{"compound": "2H delafossite CuAlO2", "system": "positive charge carriers (holes)", "method": "r²SCAN + spin-orbit coupling", "S (900 K, doping 1e+18 cm⁻³) [μV K⁻¹]": 909, "S (900 K, doping 1e+19 cm⁻³) [μV K⁻¹]": 711, "S (900 K, doping 1e+20 cm⁻³) [μV K⁻¹]": 512, "S (900 K, doping 1e+21 cm⁻³) [μV K⁻¹]": 311}
{"compound": "NbAs", "space_group": "I4_1md", "system": "conduction-band electrons", "method": "r²SCAN + spin-orbit coupling", "remark": "The undoped crystal's own electrons and holes change the coefficient by 10 μV/K or more up to 10²⁰ per cm³ at 300 K, up to 10²¹ at 600 K and up to 10²¹ at 900 K, and the second set's often at heavier doping and lower temperature too. Those values hang on the overlap, and on giving electrons and holes the same relaxation time. r2SCAN can close a real gap. HSE06 gives these bands no gap", "S (900 K, doping 1e+18 cm⁻³) [μV K⁻¹]": -10, "S (900 K, doping 1e+19 cm⁻³) [μV K⁻¹]": -11, "S (900 K, doping 1e+20 cm⁻³) [μV K⁻¹]": -26, "S (900 K, doping 1e+21 cm⁻³) [μV K⁻¹]": -93}
{"compound": "β-Sn2P2O7", "space_group": "P-1", "system": "positive charge carriers (holes)", "method": "r²SCAN + spin-orbit coupling", "remark": "The holes are so heavy that they may hop rather than move in bands, which the calculation assumes", "S (900 K, doping 1e+18 cm⁻³) [μV K⁻¹]": 762, "S (900 K, doping 1e+19 cm⁻³) [μV K⁻¹]": 563, "S (900 K, doping 1e+20 cm⁻³) [μV K⁻¹]": 365, "S (900 K, doping 1e+21 cm⁻³) [μV K⁻¹]": 173}
{"compound": "SrAu2GeSe4", "space_group": "I222", "system": "conduction-band electrons", "method": "HSE06 + spin-orbit coupling", "S (900 K, doping 1e+18 cm⁻³) [μV K⁻¹]": -580, "S (900 K, doping 1e+19 cm⁻³) [μV K⁻¹]": -387, "S (900 K, doping 1e+20 cm⁻³) [μV K⁻¹]": -204, "S (900 K, doping 1e+21 cm⁻³) [μV K⁻¹]": -88}